Simulation summary

* indium gallium nitride (InGa2N3) (P63/mcm): rev-vdW-DF2 (remark: doubtful) c lattice constant 7.194 Å
* tetragonal TiBaO3, (110) biaxial strain, ε = +1.6%: r²SCAN (remark: doubtful) c lattice constant 4.148 Å, shortest O nearest-neighbour distance 1.827 Å, longest O bond length in the first coordination shell 2.320 Å [experiment: unstrained TiBaO3 (tetragonal, P4mm): a = 3.994, c = 4.022 Å (polycrystal, X-ray diffraction)]